DFT results

Cr4AuGeC2 (P-6m2, hexagonal) | DFT-r2SCAN (remark: without LO-TO splitting) | highest Γ-point phonon frequency 680 cm⁻¹
Ti2RuNiAs2 (I-42d, tetragonal) | MACE-MPA-0 (machine-learned potential) (remark: without LO-TO splitting) | highest Γ-point phonon frequency 264 cm⁻¹
CaCu2Sn2 (Cmcm, orthorhombic) | DFT-PBEsol (remark: without LO-TO splitting) | highest Γ-point phonon frequency 219 cm⁻¹
HgZn2Te3 (Imm2, orthorhombic) | SG4 (remark: without LO-TO splitting) | highest Γ-point phonon frequency 185 cm⁻¹
RbPbBi (P63mc, hexagonal) | DFT-PBEsol (remark: without LO-TO splitting) | highest Γ-point phonon frequency 120 cm⁻¹
Ca2MnMoO6 (I4/m) | PET-OMat-S (machine-learned potential) (remark: without LO-TO splitting) | highest Γ-point phonon frequency 700 cm⁻¹
Li2RhGa (F-43m), +2.4% biaxial strain in the (001) plane, other dimensions held | rev-vdW-DF2 (remark: without LO-TO splitting) | highest Γ-point phonon frequency 414 cm⁻¹
C26H18Se2 (P-1, triclinic), under an applied pressure of 0.5 GPa | HSE06+D3(BJ) (remark: without LO-TO splitting) | highest Γ-point phonon frequency 3243 cm⁻¹
Cs4Cu2PBi (Amm2, orthorhombic) | DFT-PBEsol (remark: without LO-TO splitting) | highest Γ-point phonon frequency 364 cm⁻¹
Zr4AsSe5 (C2/m) | DFT-PBEsol (remark: without LO-TO splitting) | highest Γ-point phonon frequency 271 cm⁻¹
LaPdAl5 (P4/mmm, tetragonal) | PET-OMat-S (machine-learned potential) (remark: without LO-TO splitting) | highest Γ-point phonon frequency 315 cm⁻¹
InAl2Ga2N3As2 (Cm, monoclinic) | SevenNet-l3i5 (machine-learned potential) (remark: without LO-TO splitting) | highest Γ-point phonon frequency 561 cm⁻¹
Mo5Co (C2/m) | DFT-PBEsol (remark: without LO-TO splitting) | highest Γ-point phonon frequency 255 cm⁻¹
VCo3Ge3Si (R3, rhombohedral) | PET-OMat-S (machine-learned potential) (remark: without LO-TO splitting) | highest Γ-point phonon frequency 387 cm⁻¹
Kr (P63/mmc, hexagonal), ε = +2% along [1-100], all other strain components zero | HSE06+D3 (remark: without LO-TO splitting) | highest Γ-point phonon frequency 38 cm⁻¹
Hf2AlO5 (Cmcm, orthorhombic) | MACE-MPA-0 (machine-learned potential) (remark: without LO-TO splitting) | highest Γ-point phonon frequency 653 cm⁻¹